First-principles data

zinc-blende AlP, +1% isotropic strain within the (001) plane | PBE+D3 | cell volume per atom 20.7 Å^3/atom
tetragonal In4P3Bi in I-42m, tetragonal | DFT (PBEsol) | density ρ 5.630 g/cm^3 | average nearest-neighbor distance 2.593 Å | unit-cell edge length a 6.086 Å | cell length c 12.12 Å | average distance from the Bi site to its 4 nearest neighbors 2.830 Å
rhombohedral K4ZnAs2 in R-3m, rhombohedral, -1% isotropic strain within the (0001) plane | HSE06@PBE | theoretical smallest valence-to-conduction band gap at the same k-point 1.486 eV
hexagonal ZrC2 in P6/mmm, hexagonal | DFT (PBEsol) (remark: doubtful) | ħω_p,c 7.397 eV